{"compound": "amorphous 4:1:1 indium-gallium-zinc oxide", "system": "Zn atom (with a share of the trapped electrons; neighbours O at 1.98, 2.04 and 2.05 Å; nearest metal Ga at 2.44 Å; 3.76 Å from the defect) at interstitial H (charge -1; as a hydroxyl; nearest metals Zn at 2.4 Å, In at 2.7 Å, In at 3.1 Å, Ga at 3.1 Å and Ga at 3.2 Å)", "method": "DFT-r2SCAN", "remark": "a learned potential made the glass; it may ionize in a larger cell; metals trap two of the electrons, and in HSE06 such forms are almost never as stable as charge +1; includes a lasting rearrangement of the glass", "change in s-orbital occupation in the atomic sphere relative to the same atom in the defect-free structure": 0.08}
{"compound": "non-crystalline In-Ga oxide of metal composition In:Ga = 3:1", "system": "In atom (with a share of the trapped electrons; neighbours O at 2.07, 2.22, 2.23 and 2.34 Å; H at 1.70 Å; nearest metal Ga at 2.88 Å; 1.7 Å from the defect) at an O vacancy with one H 2.3 Å away (charge -1; as H on metal; the missing O was bonded to 4 In; the metals nearest to the vacant site are Ga at 1.6 Å, In at 2.2 Å, In at 2.3 Å, In at 2.6 Å and In at 3.7 Å)", "method": "DFT-r2SCAN", "remark": "a learned potential made the glass; it may ionize in a larger cell; metals trap two of the electrons, and in HSE06 such forms are almost never as stable as charge +1", "change in s-orbital occupation in the atomic sphere relative to the same atom in the defect-free structure": 0.08}
{"compound": "non-crystalline In-Ga oxide of metal composition In:Ga = 1:2", "system": "In atom (with a share of the trapped electrons; neighbours O at 2.12, 2.14, 2.14, 2.15 and 2.40 Å; nearest metal Ga at 2.68 Å; 2.22 Å from the defect) at an O vacancy (charge 0; the missing O was bonded to 1 In and 2 Ga; nearest metals Ga at 1.2 Å, In at 2.2 Å, Ga at 2.6 Å, Ga at 2.8 Å and Ga at 3.5 Å)", "method": "DFT-r2SCAN", "remark": "a learned potential made the glass", "change in s-orbital occupation in the atomic sphere relative to the same atom in the defect-free structure": 0.07}
{"compound": "non-crystalline In-Ga oxide of metal composition In:Ga = 2:1", "system": "In atom (with a share of the trapped electrons; neighbours O at 2.13, 2.17, 2.24 and 2.40 Å; nearest metal Ga at 2.99 Å; 4.08 Å from the defect) at interstitial H (charge -1; as a hydroxyl; nearest metals In at 2.4 Å, In at 2.5 Å, In at 2.5 Å, In at 2.9 Å and Ga at 3.2 Å)", "method": "DFT-r2SCAN", "remark": "a learned potential made the glass; it may ionize in a larger cell; metals trap two of the electrons, and in HSE06 such forms are almost never as stable as charge +1; includes a lasting rearrangement of the glass", "change in s-orbital occupation in the atomic sphere relative to the same atom in the defect-free structure": 0.16}
{"compound": "amorphous 5:1:3 indium-gallium-zinc oxide", "system": "In atom (with a share of the trapped electrons; neighbours O at 2.16, 2.23, 2.24, 2.25 and 2.52 Å; nearest metal Zn at 2.75 Å; 2.0 Å from the defect) at an O vacancy (charge 0; the missing O was bonded to 3 In and 1 Zn; nearest metals Zn at 1.7 Å, In at 2.0 Å, In at 2.2 Å, In at 2.8 Å and Zn at 3.0 Å)", "method": "DFT-r2SCAN", "remark": "a learned potential made the glass; it may ionize in a larger cell", "change in s-orbital occupation in the atomic sphere relative to the same atom in the defect-free structure": 0.10}
{"compound": "non-crystalline Ga-Zn oxide of metal composition Ga:Zn = 2:1", "system": "Ga atom (with a share of the trapped electrons; neighbours O at 1.85, 1.85 and 1.89 Å; nearest metal Ga at 2.38 Å; 4.75 Å from the defect) at interstitial H (charge -1; as a hydroxyl; nearest metals Ga at 2.4 Å, Zn at 2.5 Å, Ga at 2.7 Å, Zn at 2.8 Å and Ga at 2.9 Å)", "method": "DFT-r2SCAN", "remark": "a learned potential made the glass; metals trap two of the electrons; includes a lasting rearrangement of the glass", "change in s-orbital occupation in the atomic sphere relative to the same atom in the defect-free structure": 0.09}
{"compound": "amorphous 2:1:1 indium-gallium-zinc oxide", "system": "Ga atom (with a share of the trapped electrons; neighbours O at 1.86, 1.88 and 2.03 Å; nearest metal Ga at 2.48 Å; 1.64 Å from the defect) at an O vacancy holding one H (charge -1; as H on metal; the missing O was bonded to 1 In, 2 Ga and 1 Zn; nearest metals Ga at 1.6 Å, Ga at 1.6 Å, Zn at 2.1 Å, In at 2.1 Å and In at 3.7 Å)", "method": "DFT-r2SCAN", "remark": "a learned potential made the glass; it may ionize in a larger cell; metals trap two of the electrons, and in HSE06 such forms are almost never as stable as charge +1", "change in s-orbital occupation in the atomic sphere relative to the same atom in the defect-free structure": 0.13}
{"compound": "non-crystalline In-Ga oxide of metal composition In:Ga = 1:5", "system": "Ga atom (with a share of the trapped electrons; neighbours O at 1.94, 2.00, 2.01 and 2.20 Å; nearest metal Ga at 2.54 Å; 3.38 Å from the defect) at interstitial H (charge -1; as a hydroxyl; nearest metals Ga at 2.4 Å, Ga at 2.5 Å, Ga at 2.5 Å, Ga at 2.7 Å and Ga at 2.8 Å)", "method": "DFT-r2SCAN", "remark": "a learned potential made the glass; metals trap two of the electrons, and in HSE06 such forms are almost never as stable as charge +1", "change in s-orbital occupation in the atomic sphere relative to the same atom in the defect-free structure": 0.08}